Fe13Co3 [P4/mmm, no. 123], (001) biaxial strain, ε = -3%
functional: GGA-PBE
electron spin polarization in an energy window around EF: -3.51 %
highest spin magnetic moment among all atomic sites: 2.583 μB
strain energy per atom: 15.47 meV/atom
half-trace of the in-plane stress tensor (compression negative): -7.231 GPa

YSc5N6 [P-3m1, no. 164]
functional: GGA-PBEsol
a: 3.209 Å
lattice constant c: 15.72 Å
ρ_calc: 4.709 g/cm3
mean nearest-neighbour (NN) spacing: 2.262 Å
shortest bond length from N to its first coordination sphere: 2.253 Å
longest N–neighbour distance in the first coordination sphere: 2.352 Å

AuIn2 [P-3m1, no. 164]
functional: LAK
density of states within about 0.2 eV of the Fermi energy: 0.329 states/eV per atom
mean magnitude of the group velocity on the Fermi surface: 11.69 10⁵ m/s

HfTiCN [R3m]
functional: PET-MAD-S 1.6 (machine-learned potential)
E_f: -1.57 eV atom⁻¹

Zn6SSe3Te2 [P3m1, no. 156], 1.5 GPa
functional: PW91
average volume per atom: 24.2 Å³ per atom

Mn3Pd3AsP2 [P-6, no. 174]
functional: LDA
remark: doubtful: it includes the strain energy of another functional's geometry
E_f: -0.23 eV atom⁻¹

GeBi2S2Te2, sheet, +0.8% uniaxial strain in its plane, at right angles to a shortest lattice vector
functional: GGA-PBE
remark: doubtful
electron affinity: 4.85 eV

Cu4GeSiO8 [P3m1, no. 156]
functional: GGA-PBEsol
density of states within about 0.4 eV of the Fermi energy: 0.545 states/eV per atom
electron spin polarization in an energy window around EF: -61.47 %
highest spin magnetic moment among all atomic sites: 0.622 μB

Pb2ZrTiO6 [P4mm, no. 99], uniaxial strain ε = -3% along [001]
functional: HSE03
calculated band gap Eg: 3.50 eV

CdMg3O4 [P3m1]
functional: PW91
calculated minimum direct energy gap: 1.203 eV

Tm5NiPb3 [P63/mcm]
functional: GGA-PBE
a: 9.068 Å
lattice constant c: 6.583 Å

BaSrPt2O6 [P-6m2, no. 187], 5 GPa
functional: optB88-vdW
calculated minimum direct energy gap: 1.972 eV